* C54 TiSi2(001) with one adsorbed F atom per cell, 157 Å² surface cell, with a the shortest axis and c the longest: LAK + Boltzmann transport (remark: the same calculation in r2SCAN missed its lab check on pure metals; the bare face reconstructs in this cell) complement of the specularity parameter, 1 - p (0 for specular scattering) 0.479, resistivity size-effect coefficient per surface, Δρ × t, thick-film limit, average over current directions 7.84 μΩ cm nm, thickness-normalised excess resistivity Δρ·d for one surface of a thick film, current in the [100] direction 7.78 μΩ cm nm, thickness-normalised excess resistivity Δρ·d for one surface of a thick film, current in the [010] direction 7.92 μΩ cm nm, diffuse scattering cross section per defect 33.4 Å², defect contribution to resistivity times film thickness, relative to the clean surface and normalized to 1 defect/nm² 5.47 μΩ cm nm